Calculated properties

PBEsol run on low-cristobalite SiO₂(101) (single-silanol coverage: 4.9 nm⁻²), band of the Si-O stretch of OH bonded to Si (mixed with the bend of OH bonded to Si; motion of the slab's own bonds; the 2nd highest in wavenumber of 3 such; one mode per cell) at the reacting site after the step O-HfBr3* + H → O-HfBr2* + HBr (earlier: HfBr4 binds at O-H and loses Br as HBr), A_cell = 1.6 nm² (remark: the product may have lower forms) finished: mean length of the stretching bonds = 1.642 Å